Calculated properties

According to DFT-LDA, Ag3BiSe4 (I-42m, no. 121) ((001)-plane biaxial strain: +2.4%) has a computed band-gap energy of 0.00 eV. According to DFT-LDA, C10H8N6 (P21/c, no. 14) has a computed band-gap energy of 3.07 eV. At the HSE06 hybrid DFT level, BeCd5Te6 (P3m1) (+2.4% biaxial strain in the (11-20) plane, other dimensions held) shows a computed band-gap energy of 1.43 eV. According to LC-ωPBE, C6H8Al2O4 (P-1, no. 2) has a computed band-gap energy of 9.10 eV.